Computed values

LaCoIrGe2 (space group I-4m2) / PET-OMat-S (machine-learned potential) / K_0 114 GPa
B2AsBi (space group P-4m2) / DFT (r2SCAN) / K_0 106 GPa
AuSbO4 (space group C2/c) / PET-OMAD-S (machine-learned potential) / K_0 44 GPa
SrPt3Ga2 (space group P6/mmm) / hybrid DFT (HSE06) / K_0 137 GPa
Mg6RuIn2 (space group P-62m) / DFT (PBEsol) / K_0 49 GPa
Mg8Cu2AlZn (space group P422) / DFT (PBEsol) / K_0 54 GPa
Zn2SiO4 (space group P-3m1) / SOGGA / K_0 141 GPa
ordered AlP0.5As0.25Sb0.25 (space group P-42m) / DFT (r2SCAN) / K_0 76 GPa
SrAuPtSi2 (space group I-4m2) / DFT (PBEsol) / K_0 108 GPa
Ti2AgIn (space group P4/mmm) / SevenNet-l3i5 (machine-learned potential) / K_0 104 GPa
Mg3Sn3S2Se4 (space group P-3m1) / DFT (PBEsol) / K_0 60 GPa
CdCN2 (space group I-4m2) / PET-OMat-S (machine-learned potential) / K_0 57 GPa
Sc2Te3 (space group R-3c) / DFT (LDA) / K_0 56 GPa
ZnNi2Ga (space group P4/mmm) / SevenNet-l3i5 (machine-learned potential) (remark: doubtful: it relaxed to a cell whose proportions differ from the given one's by over 8%) / K_0 147 GPa
Mg3SSeTe (space group Imm2) / DFT (PBEsol) / K_0 46 GPa
CaLa2YRu (space group P4/mmm) / DFT (PBEsol) / K_0 45 GPa